Simulation summary

α-cristobalite SiO2(101) with 4.9 single Si-OH groups per nm², reaction O-H* + CrO2Cl2 → O-CrO2Cl* + HCl (first ligand exchange), 1.63 nm² cell / RPBE//r²SCAN+rVV10 (remark: r2SCAN+rVV10 missed its lab check on barriers) / activation barrier (from the adsorbed state) 0.88 eV / transition-state energy (relative to the separated reactants) 1.05 eV / reverse barrier (from the adsorbed products) 0.57 eV / overall barrier (largest rise from any state to a later one, desorption included) 1.05 eV
fluorinated m-HfO2(-111), F areal density 18.3 × 10¹⁴ cm⁻², etch step HCl(g) → Cl (on 1 Hf) + H (on 1 O), with the surface's Hf-F and Hf-F formed, and O-Hf and Hf-F parted (HCl splitting its H-Cl bond, starting over Hf and O), 1.31 nm² cell / HSE06-D3(BJ)//r²SCAN+rVV10 (remark: not checked against measurements; a higher saddle may lie on the way; the saddle covers only a later part of the step; the surface is metastable, as it has a lower form) / activation barrier (from the adsorbed state) 1.12 eV / transition-state energy (relative to the separated reactants) 0.69 eV / overall barrier (largest rise from any state to a later one) 1.12 eV
H-covered Ge(111) with one adatom bound to each topmost Ge, etch step (*Ge)GeCl3 + H2O(g) → *GeH + GeCl3(OH)(g) (H2O breaking the last Ge-Ge back bond), 1.25 nm² cell / HSE06-D3(BJ)//r²SCAN+rVV10 (remark: r2SCAN+rVV10 missed its lab check on barriers) / activation barrier (from the adsorbed state) 2.47 eV / transition-state energy (relative to the separated reactants) 2.23 eV / reverse barrier (from the adsorbed products) 1.65 eV / overall barrier (largest rise from any state to a later one, desorption included) 2.47 eV
GaAs(100)-(2×2) with As–As dimers on top, one H per dimer, etch step *Ga + *AsH + HF(g) + NH3(g) → *Ga-F + *AsH-H + NH3(g) (HF splitting its H-F bond over Ga and AsH, with NH3 as the proton's relay), 1.28 nm² cell / HSE06-D3(BJ)//r²SCAN+rVV10 (remark: not checked against measurements; a higher saddle may lie on the way; a lower path may exist; the saddle covers only a later part of the step) / activation barrier (from the adsorbed state) 1.13 eV / transition-state energy (relative to the separated reactants) 0.07 eV
otherwise clean InN(11-20) surface, reaction H2O(g) + CH3* → OH* + CH4(g) (exchange with a surface group; the molecule's H atom bonds to the surface group's C atom, and the rest of the molecule stays on the surface) at a surface In atom, a neighbouring N bears H, 1.40 nm² cell / r²SCAN+rVV10 (remark: not checked against measurements) / activation barrier (from the adsorbed state) 1.22 eV / transition-state energy (relative to the separated reactants) -0.22 eV
otherwise H-covered Si(001)-2×1, reaction GeCl4(g) → GeCl3* + Cl* (dissociative adsorption) at neighbouring atoms of two dimers in one row (bare Si and bare Si), 2.36 nm² cell / rev-vdW-DF2//r²SCAN+rVV10 (remark: r2SCAN+rVV10 missed its lab check on barriers; a lower path may exist) / activation barrier (from the adsorbed state) 0.06 eV / transition-state energy (relative to the separated reactants) -0.33 eV / reverse barrier 3.00 eV / overall barrier (largest rise from any state to a later one) 0.06 eV
bare rutile TiO2(110), ligand transfer O* + COF2 → O-COF* + F*, which hands F to a top Ti atom (originally bonded to 5 O), 1.15 nm² cell / ωB97M-V//r²SCAN+rVV10 (remark: not checked against measurements; sensitive to the slab's thickness) / activation barrier (from the adsorbed state) 0.97 eV / transition-state energy (relative to the separated reactants) -0.31 eV / reverse barrier 2.21 eV
OH-terminated amorphous Al2O3 (7.2 OH/nm²), reaction O-H* + SiH3(NiPr2) → O-SiH3* + HNiPr2 (first ligand exchange), 1.11 nm² cell / HSE06-D3(BJ)//r²SCAN+rVV10 (remark: r2SCAN+rVV10 missed its lab check on barriers; one patch of a glass that a learned potential made) / activation barrier (from the adsorbed state) 0.44 eV / transition-state energy (relative to the separated reactants) -0.54 eV / reverse barrier (from the adsorbed products) 0.69 eV / overall barrier (largest rise from any state to a later one, desorption included) 0.44 eV
GaN(0001), 3/4 OH- and 1/4 H2O-terminated at the surface Ga atoms, reaction O-H* + WF6 → O-WF5* + HF (first ligand exchange), 1.05 nm² cell / ωB97M-V//r²SCAN+rVV10 (remark: r2SCAN+rVV10 missed its lab check on barriers; a higher saddle may lie on the way; other bonds change too; the polar slab has an unscreened field) / activation barrier (from the adsorbed state) 1.05 eV / transition-state energy (relative to the separated reactants) -0.51 eV / reverse barrier (from an intermediate) 1.09 eV / overall barrier (largest rise from any state to a later one, desorption included) 1.05 eV
β-Si3N4(0001) terminated with 6.0 NH2 and 6.0 NH groups per nm², reaction N-Ta(NtBu)(NEt2)2* + NH3 + NH3 → N-Ta(NtBu)(NH2)(NEt2)* + HNEt2 + NH3 (co-reactant's ligand exchange; following N-H* + Ta(NtBu)(NEt2)3 → N-Ta(NtBu)(NEt2)2* + HNEt2; the grafted Ta is bonded to one NH of the surface), 1.50 nm² cell / r²SCAN+rVV10 (remark: this method missed its lab check on barriers) / activation barrier (from the adsorbed state) 1.19 eV / transition-state energy (relative to the separated reactants) 0.34 eV / reverse barrier (from the adsorbed products) 0.61 eV
Ge(001)-(2×1)-H surface, reaction GeH2(g) + H* → GeH3* (insertion in a surface bond) at a surface Sn atom next to Ge, 2.56 nm² cell / r²SCAN+rVV10 (remark: not checked against measurements; no saddle was found; the barrier from the intact adsorbed state is unknown) / activation barrier (from the start of the path) 0.00 eV
H-covered AlN(000-1), reaction GaCH3(g) + H* → GaH(CH3)* (insertion in a surface bond) at a surface N atom, H on three top atoms in four, 1.00 nm² cell / rev-vdW-DF2//r²SCAN+rVV10 (remark: not checked against measurements) / activation barrier (from the adsorbed state) 1.07 eV / transition-state energy (relative to the separated reactants) -0.01 eV / reverse barrier 1.21 eV
clean m-WO3(001), etch step HF(g) → F (on 1 W) + H (on 1 O) (HF splitting its H-F bond, starting over W and O), 1.08 nm² cell / RPBE//r²SCAN+rVV10 (remark: not checked against measurements) / activation barrier (from the adsorbed state) 0.23 eV / transition-state energy (relative to the separated reactants) 0.10 eV / overall barrier (largest rise from any state to a later one) 0.26 eV
Si0.5Ge0.5(100)(2×1) with two H per dimer (one on each atom), etch step H(g) → H (on the site's neighbour Si), with none of the surface's bonds parted (the first reaction of H• near the Si-Si back bond of (*Si)2SiH2; once the site has reacted with 1 H2), near the site: one Si that starts bonded to Si at 2.35, Si at 2.36, Si at 2.39 and Ge at 2.41 Å, 1.22 nm² cell / r²SCAN+rVV10 (remark: this method missed its lab check on barriers; another bond may react more easily; no saddle was found; one random arrangement of the alloy; semilocal DFT tends to lower or remove radicals' barriers) / activation barrier (from the start of the path) 0.00 eV
H-covered 4H-SiC(000-1) with one adatom bound to each topmost C, etch step (*Si)2CH2 + H(g) → (*Si)CH3 + *Si• (H• breaking the C-Si back bond, from the C side; once the site has reacted with 1 H2), 0.98 nm² cell / HSE06-D3(BJ)//r²SCAN+rVV10 (remark: this method missed its lab check on barriers; a lower path may exist; for an etchant aimed at that atom, though a free one may go elsewhere; on the hexagonally stacked one of this polytype's two terraces; semilocal DFT tends to lower or remove radicals' barriers) / activation barrier (from the adsorbed state) 0.41 eV / transition-state energy (relative to the separated reactants) 0.38 eV / reverse barrier 1.88 eV / overall barrier (largest rise from any state to a later one) 0.41 eV
diamond(001)-2×1 with H on all other surface sites, reaction H(g) + Cl* → HCl(g) (abstraction by a radical) at a surface C atom, a neighbouring C bears H, 1.01 nm² cell / RPBE//r²SCAN+rVV10 (remark: r2SCAN+rVV10 missed its lab check on barriers) / activation barrier (from the adsorbed state) 0.06 eV / transition-state energy (relative to the separated reactants) 0.14 eV / reverse barrier (from the adsorbed products) 1.16 eV / overall barrier (largest rise from any state to a later one, desorption included) 0.14 eV
hydroxylated bixbyite Y2O3(111), with 3.1 bridging OH per nm², etch step HCl(g) → Cl (on 1 Y) + H (on 1 O) (HCl splitting its H-Cl bond, starting over Y and O), 1.94 nm² cell / r²SCAN+rVV10 (remark: not checked against measurements; no saddle was found) / activation barrier (from the start of the path) 0.00 eV